According to r2SCAN with HSE06 band edges, substitutional nickel on the aluminum site (NiAl) in AlN (Δμi = 0 for all elements, relative to the elemental phases) (remark: not checked against measurements) has a formation energy with Fermi level in mid gap of 4.84 eV and a most stable charge with Fermi level in mid gap of -1 e. According to r²SCAN, interstitial hydrogen near the interface between amorphous HfO2 and the underlying amorphous In2O3 (d = 5.4 Å from interface 2 into a-HfO2, bonding: 1 O (q = +1), 2 Hf (q = -1)) (remark: one site in one model; shallow levels aren't counted) has a stable charge across the gap of amorphous In2O3 of 1 e. According to r²SCAN, antipolar orthorhombic (Pbca) ZrO2 with Cr on 6.25% of the cation sites and compensating vacancies on 1.56% of the O sites (stress-free, one quasi-random Zr30Cr2O63 cell) (remark: not checked against measurements) has an energy relative to the polar Pca21 phase of -1.6 meV per formula unit. According to r²SCAN, substitutional phosphorus on the indium site (PIn) in GaInZnO4 in R3m has a distance from the P atom to its nearest neighbour, O (charge +2) of 1.78 Å and a displacement of the P atom from the lattice site (charge +2) of 0.02 Å. According to r²SCAN, an In atom (bonded to 6 O at 2.06 to 2.60 Å) in amorphous In-Ga-Zn-O (In:Ga:Zn = 3:1:1) (no defects, quench #3) (remark: such values missed their lab check, which had only other elements; a learned potential made the glass) has a quadrupole coupling C_Q of ¹¹⁵In of 224 MHz and a field-gradient asymmetry η of 0.37. According to transition-state theory with Eckart tunneling on PBE0-D3(BJ)//ωB97X-D3(BJ), the metathesis reaction IrF6 + AlCl3 → IrClF5 + AlCl2F in the gas phase (remark: not checked against measurements; the pair may be trapped as a complex; strong spin-orbit coupling is left out) has a log10 of the rate constant in cm³ molecule⁻¹ s⁻¹ (100 °C, high-pressure limit) of -19.8, a log10 of the rate constant in cm³ molecule⁻¹ s⁻¹ (200 °C, high-pressure limit) of -18.5, a log10 of the rate constant in cm³ molecule⁻¹ s⁻¹ (300 °C, high-pressure limit) of -17.6 and a log10 of the rate constant in cm³ molecule⁻¹ s⁻¹ (400 °C, high-pressure limit) of -16.9. According to r²SCAN, O vacancy near the amorphous SiO2/amorphous InGaZnO4 interface (a-SiO2 side, 1.5 Å from interface 2, site with 2 Si nearest neighbors) (remark: one site in one model; one charge is only metastable; includes a wider rearrangement of the stack; not converged with the cell's size; the same calculation in HSE06 missed its lab check) has a transition level above valence band of amorphous InGaZnO4 (+2/+1) of 3.85 eV. At the r²SCAN level, an O atom (bonded to 1 In and 3 Zn; 3.90 Å from the defect) at an O vacancy (charge +2; the missing O was bonded to 1 Ga and 3 Zn; nearest metals Zn at 2.2 Å, Zn at 2.4 Å, Ga at 2.4 Å, Zn at 2.6 Å and Ga at 3.1 Å) in amorphous In-Ga-Zn oxide (In:Ga:Zn = 1:1:4) (remark: not checked against measurements; a learned potential made the glass; without the cell's charged background, about 0.2 eV higher per unit of positive charge; with the core hole its sign may differ) shows an initial-state O 1s binding-energy shift (relative to its element's mean in the defect-free film) of 0.09 eV and an initial-state O 1s binding-energy shift (relative to the same atom without the defect) of 0.18 eV. At the transition-state theory on r2SCAN+rVV10 level, the reaction [C2F3O2]* + MoO2Cl2 → Cl* + [C2F3O2]MoO2Cl at a full inhibitor layer of CF3COOH (bound by CF3COOH + NH2* → C2O2F3* + NH3; 3.4 per nm²) on a-Si3N4 with an areal density of 4.3 per nm² for NH2 and 4.3 per nm² for NH (1.16 nm² surface unit cell, gas-phase pressure of 10 Pa) (remark: not checked against measurements; its edge-sharing tetrahedra may be unusually reactive; one patch of a glass that a learned potential made; the slab has a lower form; with estimated vibrations) shows a log10 of the prefactor of the reaction from the adsorbed state in s⁻¹ (400 °C) of 13.2 and a log10 of the rate constant of the reaction from the adsorbed state in s⁻¹ (400 °C) of -3.2. At the ωB97M-V//PBE0-D3(BJ) level, the gas-phase reaction WCl4(NMe2)2 → WCl4(NMe2) + NMe2 (remark: not checked against measurements; unsure, as CCSD(T) disagrees) shows a bond dissociation enthalpy at 298 K of 181.3 kJ/mol, a Gibbs energy of reaction at 298 K and 1 bar of 121 kJ/mol, a Gibbs energy of reaction at 500 K and 1 bar of 80 kJ/mol and a Gibbs energy of reaction at 700 K and 1 bar of 40 kJ/mol. At the LAK + Landauer transport level, Ni at the [1-10]-tilt Σ11 (113) symmetric grain boundary in fcc Cu (substitutional (Cu replaced), solute loading 3.14 atoms per nm²) (remark: the same calculation in r2SCAN missed its lab check on pure metals' clean boundaries; the solute hardly binds there; the solute's site lies off the boundary plane; may not be converged) shows a specific resistance added to the clean boundary's of 0.0519 fΩ m², a specific resistance of 0.119 fΩ m², a mean electron reflection probability of 11.9 % and a Landauer conductance per area of 0.9976 ×10¹⁵ S/m². According to r2SCAN+rVV10, 3-hexyne adsorbed on bare Cu2O(111) (coverage 0.81 × 10¹⁴ cm⁻², molecular state) (remark: the surface is metastable, as it has a lower form; a bond of the surface opens) has an adsorption energy (negative if bound) of -1.96 eV. According to scalar-relativistic LDA, a two-atom system of uncharged Ge and Y in free space (lowest state found, referenced to the free atoms) (remark: not checked against measurements) has an interaction energy (0.3 Å apart) of 7990.0 eV, an interaction energy (0.35 Å apart) of 5386.1 eV, an interaction energy (0.4 Å apart) of 3739.9 eV, an interaction energy (0.45 Å apart) of 2665.3 eV, an interaction energy (0.5 Å apart) of 1964.6 eV and an interaction energy (0.6 Å apart) of 1080.7 eV. At the harmonic transition-state theory on optB88-vdW//rev-vdW-DF2 level, the reaction Ru(EtCp)2* → Ru(EtCp)* + (EtCp)* on Ru(0001) precovered with 5.0 O per nm² (1.59 nm² surface supercell) (remark: the same calculation in rev-vdW-DF2 missed its lab check on clean surfaces' barriers; a lower path, on which other bonds change too, may exist; the path may rise further; any barrier to entering the layer is left out; only an estimate, as no saddle converged; may be too fast, as any rise to the separated fragments isn't counted) shows a log10 of the reaction probability per collision from the gas (300 °C, if the layer doesn't block it) of -6.4. According to DD-r2SCAN, the hydrogen–boron complex (H_i–B_Si) in alpha-quartz SiO2 (lowest-energy configuration for each charge state) (remark: not checked against measurements) has a lowest principal value of the elastic dipole (positive if it expands the crystal) (charge 0) of -3.5 eV, a middle principal value of the elastic dipole (positive if it expands the crystal) (charge 0) of -3.0 eV and a highest principal value of the elastic dipole (positive if it expands the crystal) (charge 0) of 2.9 eV. At the r²SCAN level, SiGe (F-43m) with a substitutional boron concentration of 1.5×10²¹ cm⁻³ (6.25% of the silicon sublattice) (non-SOC calculation, ordered alloy host at its undoped r2SCAN lattice constants, periodic neutral impurity array) (remark: not checked against measurements) shows a Fermi level below the valence band edge of 0.451 eV and a Fermi level below the conduction band edge of 1.204 eV. At the B3LYP-D4/C-PCM level, Si–Si bond cleavage by aqueous OH⁻ at the (100)-like SiHF-Si edge site of the H-terminated Si10 cage cluster (3 additional explicit water molecules, 1 M etchant, associative mechanism) (remark: this method missed its lab check; rough, as its top isn't a saddle) shows a Gibbs energy rise at 25 °C (between the two points that set ωB97M-V's barrier) of 45.3 kJ/mol. At the r²SCAN level, an In atom (bonded to 5 O; 3.80 Å from the defect) at an O vacancy holding one H (charge -1; as H on metal; the missing O was bonded to 2 In and 1 Ga; nearest metals In at 1.9 Å, Ga at 2.1 Å, In at 2.3 Å, Zn at 2.7 Å and Zn at 3.2 Å) in amorphous In-Ga-Zn-O (In:Ga:Zn = 2:1:1) (remark: such values missed their lab check, which had only other elements; a learned potential made the glass; it may ionize in a larger cell; metals trap two of the electrons, and in HSE06 such forms are almost never as stable as charge +1) shows a quadrupole coupling C_Q of ¹¹⁵In of -301 MHz and a field-gradient asymmetry η of 0.85. At the r2SCAN on HSE06 geometries level, the carbon–platinum complex (C_i–Pt_Si) in Si (charge -1, spin 1/2, about Cs symmetry, nucleus: Si with 4 Si at 2.34 to 2.36 Å, 3.24 Å from the atom with the most spin, mean of 2 alike) shows a net spin on the atom (in its Voronoi cell) of 0.033 electrons. At the PBE0-D3(BJ)/SMD//B3LYP-D4 level, the joint attack of HF and H3O⁺ on Si(OH)3-OZr(OH)3 (a cluster representing zirconium silicate) that breaks the Si–O bond in water (associative mechanism, 3 additional explicit waters, preformed etchant complex at 1 mol/L) (remark: this method missed its lab check; includes the metal's uptake of water; the metal may hold too few waters; forms with a further bridge, which can be much lower, were left out) shows a Gibbs energy of the product complex relative to the separated reactants (25 °C) of -53.9 kJ/mol. At the HSE06 ΔSCF on r2SCAN+rVV10 geometries level, a surface Al atom (bonded to F and 4 O, and to O of the adsorbate; 1.7 Å below the adsorbate-free surface's top heavy atom) beside intact adsorbed EtOH on F-terminated amorphous Al2O3 (7.2 F nm⁻²) (surface concentration Γ = 0.90 nm⁻²) (remark: its lab check passed, but had no case like this; one small patch, and a learned potential made the glass; the surface is metastable, as it has a lower form; its calibration, in a metal, may not carry over) shows a core-level Al 2p3/2 binding energy (from the vacuum level of the adsorbate-free surface, calibrated to one measured line) of 81.89 eV. At the LAK on r2SCAN geometries level, a Zn atom (neighbours O at 1.87, 1.94, 2.00 and 2.07 Å; nearest metal Zn at 3.02 Å; 2.45 Å from the defect) at interstitial H (charge +1; as a hydroxyl; nearest metals Zn at 2.3 Å, Zn at 2.4 Å, Zn at 2.5 Å, Zn at 2.7 Å and Zn at 3.0 Å) in amorphous gallium-zinc oxide (1:5 Ga:Zn) (remark: such values missed their lab check; a learned potential made the glass) shows a quadrupole coupling C_Q of ⁶⁷Zn of -21.6 MHz and a field-gradient asymmetry η of 0.83. At the r2SCAN ΔSCF on r2SCAN+rVV10 geometries level, a surface Ta atom (bonded to 5 N, and to F of the adsorbate; 0.5 Å below the adsorbate-free surface's top heavy atom; one of 3 alike) beside reacted ClF3 (split into Cl (on Ta) and 3 × F (on Ta)) on clean (100) facet of the cubic polymorph of TaN (distorted structure) (surface concentration Γ = 0.65 nm⁻²) (remark: its lab check passed, but had no case like this; the thin slab distorts; the surface is metastable, as it has a lower form; the slab is probably too thin, so it may be 0.4 eV off; its calibration, in a metal, may not carry over; other products may be lower) shows a core-level Ta 4f7/2 binding energy (from the Fermi level, calibrated to one measured line) of 24.38 eV. According to r2SCAN on r2SCAN+rVV10 geometries, an F atom (bonded to Mo, and to Rh of the surface; one of 4 alike) of intact adsorbed MoF6 on bare Rh(111) surface (surface concentration Γ = 1.01 nm⁻²) has a Bader charge of F (ground state) of -0.61 e, a Bader charge of F (with the core hole, counting its charge) of -0.02 e, an adsorbate's gain of Bader electrons with the core hole (which overstates the charge transfer) of 0.59 and a range of the initial-state F 1s shifts over the like atoms (highest less lowest) of 0.55 eV.